First-principles data

With r2SCAN+D3(BJ), we obtain for Mo4SSe7 [Pm] (+3% biaxial strain in the (001) plane, other dimensions held) a mean nearest-neighbour (NN) spacing of 2.518 Å, a shortest S–X distance (X in the first shell) of 2.427 Å and a longest S–X distance (X = first-shell neighbor) of 2.439 Å. With DFT (PBEsol), we obtain for BaGe2O5 [P-1] a calculated E<sub>g</sub> of 2.28 eV. Calculations on Sn<sub>8</sub>PdPt [C222] (-1% axial strain in the [100] direction) with PET-OMat-S (machine-learned potential) yield a volume of 24.8 Å^3/atom. Calculations on AlBN<sub>2</sub> [P3m1] (ε<sub>biax</sub> = +3% in the (0001) plane, all other strains zero) with HSE06@PBE yield a calculated E<sub>g</sub> of 5.05 eV. Calculations on VTa<sub>2</sub>C<sub>3</sub> [Immm] with DFT (r2SCAN) yield a mean density of states in a window of roughly ±0.2 eV centred on E<sub>F</sub> of 0.408 states/eV per atom. Calculations on ordered CdS<sub>0.5</sub>Se<sub>0.5</sub> [R-3m] (ε<sub>biax</sub> = +1.6% in the (0001) plane, all other strains zero) with PBE+D3 (remark: doubtful: the average over energy may be far from the value at the Fermi level itself, and can even change the other way) yield a mean density of states in a window of roughly ±0.2 eV centred on E<sub>F</sub> of 0.109 states/eV per atom. With PET-OMat-S+D3(BJ) (machine-learned potential), we obtain for ordered Ge<sub>1.5</sub>Si<sub>1.5</sub>N<sub>4</sub> [P-6] ((0001)-plane biaxial strain: -0.75%) a volume of 11.3 Å^3/atom. With DFT (PBEsol), we obtain for NiPtGeSi [Pmn2<sub>1</sub>] (+1.5% axial strain in the [010] direction) a mean density of states in a window of roughly ±0.2 eV centred on E<sub>F</sub> of 0.297 states/eV per atom, an E<sub>strained</sub> − E<sub>unstrained</sub> of 0.853 meV atom⁻¹ and a tension-positive uniaxial stress of 1.535 GPa.